First-principles data

At the r2SCAN+U level, K4CrO4 (P-1) shows a mean Bader basin volume (K) of 20.0 Å³, a mean Bader basin volume (Cr) of 8.8 Å³ and a mean Bader basin volume (O) of 18.7 Å³.
At the DFT-r2SCAN level, Ni3Ir2B2 (C2/m, #12) shows a states at the Fermi level of 0.78 per eV per atom.
At the DFT-r2SCAN level, Na5PbO5 (C2/m) shows a mean Bader charge (Na) of 0.85 e, a mean Bader charge (Pb) of 2.02 e and a mean Bader charge (O) of -1.26 e.
At the r2SCAN+rVV10 level, Fr4USe4 (I-42m, #121) shows a hole mass (in the ab plane) of 19 m_e.
According to DFT-r2SCAN, Co5NiGa6 (Cmmm, #65) has a mean Bader basin volume (Co) of 11.9 Å³, a mean Bader basin volume (Ni) of 12.1 Å³ and a mean Bader basin volume (Ga) of 11.6 Å³.
At the r2SCAN+rVV10 level, HfVSe4 (C2/m, #12) shows a net magnetic moment of 0.2 μB/atom.
At the DFT-r2SCAN level, LaScPd2Zn2 (P-3m1, #164) shows a states at the Fermi level per eV per atom of its element (La 5d) of 1.14, a states at the Fermi level per eV per atom of its element (La 4f) of 0.15, a states at the Fermi level per eV per atom of its element (Sc 3d) of 1.43, a states at the Fermi level per eV per atom of its element (Pd 4d) of 0.15 and a states at the Fermi level per eV per atom of its element (Zn 3d) of 0.008.
According to r2SCAN+rVV10, Ca2SbSe (C2/m) has an interband ε2 (0.5 eV) of 1.4, an interband ε2 (0.75 eV) of 4.3, an interband ε2 (1 eV) of 7.8, an interband ε2 (1.25 eV) of 5.8, an interband ε2 (1.5 eV) of 2.6 and an interband ε2 (2 eV) of 1.6.